Simulation summary

4H-SiC, V_Si–Ti_Si center, 4H polytype, charge -3, spin 1/2, on the hexagonal site of Si and the quasi-cubic site of Si, about C1 symmetry / PBEsol on HSE06 geometries / total spin population on the C atoms 0.92 electrons / total spin population on the Si atoms 0.07 electrons / total spin population on the Ti atoms 0.00 electrons
diamond (C), point defect Mg_C, +1 charge state, S = 3/2, nearly tetrahedral (Td) symmetry / r²SCAN on HSE06 geometries / total spin population on the C atoms 2.82 electrons / total spin population on the Mg atoms 0.18 electrons
quartz (SiO2) (space group P3221, trigonal), Ge_Si–C_Si center, spin-1/2 center with charge -1 and roughly C1 symmetry / HSE (remark: this charge is never the stable one) / total spin population on the C atoms 0.00 electrons / total spin population on the Ge atoms 0.46 electrons / total spin population on the O atoms 0.52 electrons / total spin population on the Si atoms 0.01 electrons
diamond cubic Si, V_Si–C_Si center, spin-1/2 center with charge -1, near-Cs symmetry / HSE / total spin population on the C atoms 0.02 electrons / total spin population on the Si atoms 0.98 electrons
beta-Si3N4, C_Si–C_N center, net charge 0, electron spin 1/2, host N site with 3 bonds to Si averaging 1.73 Å, symmetry close to Cs / HSE / total spin population on the C atoms 0.74 electrons / total spin population on the N atoms 0.21 electrons / total spin population on the Si atoms 0.04 electrons
monoclinic HfO2 (space group P21/c, monoclinic), point defect C_O, +1 charge state, spin-1/2, at the O site with 3 Hf neighbors at an average distance of 2.08 Å, near-C1 symmetry / PBEsol on HSE06 geometries / total spin population on the C atoms 0.66 electrons / total spin population on the Hf atoms 0.09 electrons / total spin population on the O atoms 0.24 electrons
Si2N2O (space group Cmc21), C on N's site next to a vacancy of N, charge -1, spin 1/2, about C1 symmetry / DD-PBE0 on HSE06 geometries / total spin population on the C atoms 0.00 electrons / total spin population on the N atoms 0.19 electrons / total spin population on the O atoms 0.07 electrons / total spin population on the Si atoms 0.74 electrons